First-principles data

| Formula | Symmetry | Theory | Elastic-constant Debye temperature TD [K] |
|---|---|---|---|
| N₂TiV | P4/mmm | vdW-DF-cx | 895.8 |
| Ca₂MnO₄ | Pbam | DFT-PBEsol | 625.9 |
| CuGe₄La₂Pt | Amm2 | DFT-PBEsol | 293.3 |
| Mg₅Rh₆Sn | Cmmm | DFT-PBEsol | 413.7 |
| Ag₈Li₃ | C2/m | PET-OMAD-S (machine-learned potential) | 254.9 |
| Ba₃In₂O₄S₂ | I4/mmm | DFT-PBEsol | 293.8 |
| Ca₂InLaS₂Se₂ | P2/m | DFT-r2SCAN | 266.4 |
| AsCa₂CdP | Cmc2₁ | DFT-r2SCAN | 323.7 |